DFT results

(0001) face of alpha-quartz SiO$_{2}$ bearing 9.7 geminal silanols per square nanometer, etch step (*O)2SiF2 + HCl(g) + H2O(g) → (*O)SiClF2 + *OH + H2O(g) (HCl breaking the Si-O back bond, with H2O as the proton's relay), 1.44 nm² cell by r2SCAN+rVV10 (remark: this method missed its lab check on barriers; a better way to the gas may need less; a higher saddle may lie on the way; a lower adsorbed state, with the proton already passed, may exist; the saddle covers only a later part of the step) → overall E$_{a}$ (max. rise from any state to a later one, incl. desorption) 1.74 eV